cubic AlPd3 (No. 221) / DFT-HSE06 / ΔEf: -0.75 eV atom⁻¹
tetragonal CuNi2Sn (No. 123) / PET-OMat-S (machine-learned potential) / bulk modulus B0: 147 GPa
In4Al3N2As5 (R3m) / DFT-r2SCAN / density of electronic states g(E) within roughly 0.4 eV on either side of the Fermi level: 0.079 states/eV per atom
monoclinic Ca2CuF8 (No. 12), (010) biaxial strain, ε = +1% / DFT-r2SCAN / maximum first-shell bond length around calcium: 2.489 Å / out-of-plane strain ε⊥ for the (010) orientation: -0.469 %
rhombohedral Si9C7 (No. 160) / BEEF-vdW / calculated band gap Eg: 0.00 eV
cubic Co7Sn (No. 225) / PET-OMat-S (machine-learned potential) / V/N: 12.0 Å³ per atom
orthorhombic VW3 (No. 71), (010) biaxial strain, ε = -2.4% / DFT-r2SCAN / density of electronic states g(E) within roughly 0.2 eV on either side of the Fermi level: 0.387 states/eV per atom / average vF: 7.292 10⁵ m/s / elastic strain energy: 28.11 meV per atom / mean in-plane stress σ∥ (positive = tensile): -12.37 GPa
tetragonal Rb2CsNbO4 (No. 121), [001], [100] shear strain component = +4.5% / DFT-HSE06 / calculated minimum direct band gap: 4.983 eV